compound	symmetry	system	method	result
ordered PrMn₂Ge₀.₂₅Si₀.₇₅C	Pm	-	PBEsol	compression modulus 136 GPa
Ni₃Ga₂Sb₄	P2₁/c	-	r2SCAN+rVV10	average volume per atom 18.5 Å³/atom
Ge2MoS7	P2	-	r2SCAN+rVV10	average volume per atom 23.3 Å³/atom
NiMn₂WO₆	R3	-	r2SCAN+U	shear modulus G 55 GPa; Young's modulus 147 GPa
Bi₂Sb₂PoSe₂	R3̄m	-	r2SCAN+D4	magnetic moment per atom 0.00 μB per atom
AuInMoS4	P2	-	r2SCAN+rVV10	average volume per atom 22.1 Å³/atom
BiCo₂MoO₄NF₂	I4mm	-	r2SCAN+rVV10	average volume per atom 12.5 Å³/atom
MnFeVO₅	Pnma	-	r2SCAN+U	site magnetic moment (max.) 3.94 μB; μ_0M_s 0.00 T; energy of the lowest non-ferromagnetic order relative to the ferromagnetic state -110 meV per magnetic atom
LaCmAu₂	Pnma	-	r²SCAN	site magnetic moment (max.) 6.94 μB; μ_0M_s 0.00 T; unsigned degree of spin polarisation at EF 0.00 %; energy of the lowest non-ferromagnetic order relative to the ferromagnetic state -34 meV per magnetic atom
TaRhZn	Cmcm	NM calculation	r²SCAN	density 12.91 g/cm^3; atomisation energy per atom 5.21 eV atom⁻¹; Fermi-level density of states 0.87 per eV per atom
Ba₃Sr₆La₆Al₆Re₄O₃₅	Immm	-	HSE06	heat of formation -2.87 eV atom⁻¹
Fe₂W₃O₁₂	Pc	-	r2SCAN+U, by a search for non-collinear orders	total magnetization from a noncollinear calculation 0.00 μB per formula unit